DFT results

Task: estimate the DFT (LDA) result for a (010) slab of FeCoNi (space group Imm2) (thickness t = 5.2 Å).
Answer: mean distance to the nearest neighbour 2.395 Å, distance between the film's outermost nuclei 3.470 Å and shortest distance between two atoms 2.392 Å

Q: What does DFT-PBE give for a (10-10) slab of TaNbC2 (space group R-3m) (thickness t = 3.7 Å)?
A: The mean distance to the nearest neighbour is 2.103 Å, the distance between the film's outermost nuclei is 2.316 Å and the shortest distance between two atoms is 2.081 Å.

Q: What does DFT-PBEsol give for a (11-20) slab of Cd2HgSeTe2 (space group P3m1) (thickness t = 9.0 Å)?
A: The mean distance to the nearest neighbour is 2.686 Å, the distance between the film's outermost nuclei is 7.479 Å and the shortest distance between two atoms is 2.585 Å.

Task: estimate the DFT (LDA) result for a sheet of ScBiSSeTe.
Answer: mean distance to the nearest neighbour 2.714 Å, height between the outermost atoms 6.676 Å, lattice constant a 3.918 Å, lattice constant b 6.917 Å, mean distance from Bi to its 6 nearest neighbours 2.898 Å and mean distance from Sc to its 6 nearest neighbours 2.730 Å